crystal & space group & case & theory & result \\
\hline
Sc$_2$RuNi & Fm-3m & - & PET-OMat-S (machine-learned potential) & wavenumber of the lowest-lying optical phonon at the Brillouin zone centre (negative if imaginary) 153.7 cm^-1 \\
Pb$_4$Cd$_2$S$_3$Se$_3$ & C2/m & - & PET-OMat-S (machine-learned potential) & wavenumber of the lowest-lying optical phonon at the Brillouin zone centre (negative if imaginary) -47.52 cm^-1 \\
(10-10) BaPdO$_3$ surface & P6$_3$mc & 14.7 Å film & r2SCAN+D3(BJ) & surface formation energy 0.71 J m-2 \\
Ga3AlPSb3 & P3m1 & - & DFT-r2SCAN & V/N 26.6 Å³ per atom \\
(010) Nb$_2$RhAu$_2$ surface & Immm & 8.0 Å film & HISS+SOC & near-Fermi-level density of states (DOS, window half-width ≈ 0.2 eV) 0.613 states/eV per atom \\
NbPd$_2$ & - & (110)-cut slab, about 9 Å thick, with Ti for the outermost Nb & DFT-r2SCAN & electron work function 4.49 eV \\
SrLaCuTe$_3$ & P-1 & - & RS-DDH & calculated largest spacing between adjacent energy levels near the Fermi level 1.196 eV; calculated energy separation between the highest filled and lowest empty states 1.196 eV \\
Pb6STe5 & P-3m1 & (10-10) surface, 11.7 Å film & vdW-DF-cx & electron affinity χ 4.27 eV \\